Simulation summary

Task: estimate the DFT (PBEsol) result for a neutral H interstitial (H_i) in Sb2SrZn2 (space group P-3m1, trigonal) (30-atom cell).
Answer: density of states within about 0.4 eV of the Fermi energy 0.115 states/eV per atom

Q: What does DFT (PBEsol) give for a neutral missing Nb atom (Va_Nb) in NbO4V (space group P2_1/c, monoclinic) (36-atom cell)?
A: The density of states within about 0.4 eV of the Fermi energy is 0.364 states/eV per atom, the DOS spin polarization near E_F is 79.95 %, the net spin magnetic moment per cell is 7 μB and the maximum local spin moment is 1.173 μB.

Q: What does DFT (PBEsol) give for As4In8N2PSb (space group P1, triclinic)?
A: The density of states within about 0.4 eV of the Fermi energy is 0.168 states/eV per atom and the energy of mixing ΔE_mix (reference states: In4NPAs2 and In4NSbAs2, both in space group Cm) is 4.363 meV/atom.

Q: What does DFT (PBEsol) give for a neutral missing Si atom (v_Si) (site 1 of 2) in NiPdSi2 (space group Pmn2_1, orthorhombic) (32-atom cell)?
A: The density of states within about 0.4 eV of the Fermi energy is 0.274 states/eV per atom.

Q: What does optB88-vdW give for neutral Al on the Ni site (Al_Ni) in Al5Ni (space group Cmmm, orthorhombic) (36-atom cell)?
A: The density of states within about 0.4 eV of the Fermi energy is 0.428 states/eV per atom.

Task: estimate the DFT (PBEsol) result for NbP3Ta2 (space group C2, monoclinic).
Answer: density of states within about 0.4 eV of the Fermi energy 0.214 states/eV per atom

Task: estimate the DFT (PBEsol) result for a Mn substitutional on Ni (Mn_Ni) in nickel monoaluminide (NiAl) (space group Cmmm, orthorhombic) (under +1.6% of biaxial strain in the (110) plane, 25% Mn).
Answer: density of states within about 0.4 eV of the Fermi energy 0.393 states/eV per atom

Q: What does r²SCAN+rVV10 give for a neutral missing Mo atom (v_Mo) in MoS2Se2Ta (space group P-6m2, hexagonal) (24-atom cell)?
A: The density of states within about 0.4 eV of the Fermi energy is 0.638 states/eV per atom.

Task: estimate the DFT (LDA) result for H4ScTi (space group R-3m, rhombohedral).
Answer: density of states within about 0.4 eV of the Fermi energy 0.336 states/eV per atom

Task: estimate the revPBE result for ordered W0.5Mo0.5B2 (space group R3m, rhombohedral).
Answer: density of states within about 0.4 eV of the Fermi energy 0.281 states/eV per atom

Q: What does DFT (PBEsol) give for a neutral Si vacancy in tetragonal WSi2 (space group I4/mmm) (under -0.5% of biaxial strain in the (001) plane, 27-atom cell)?
A: The density of states within about 0.4 eV of the Fermi energy is 0.327 states/eV per atom.

Task: estimate the DFT (LDA) result for AgAlTe2 (space group R-3m).
Answer: density of states within about 0.4 eV of the Fermi energy 0.315 states/eV per atom

Q: What does DFT (PBEsol) give for BiO3Ru (space group R3c, rhombohedral) (remark: doubtful)?
A: The density of states within about 0.4 eV of the Fermi energy is 0.588 states/eV per atom.

Task: estimate the DFT (LDA) result for a neutral H interstitial (H_i) in FeNbS4 (space group P-6m2, hexagonal) (24-atom cell).
Answer: density of states within about 0.4 eV of the Fermi energy 0.682 states/eV per atom, DOS spin polarization near E_F -13.13 %, net spin magnetic moment per cell 5.415 μB and maximum local spin moment 1.743 μB

Task: estimate the TPSS result for AlHf2 (space group I4/mcm, tetragonal).
Answer: density of states within about 0.4 eV of the Fermi energy 0.958 states/eV per atom

Task: estimate the r²SCAN+SOC result for LaPd5 (space group P6/mmm, hexagonal).
Answer: density of states within about 0.4 eV of the Fermi energy 0.668 states/eV per atom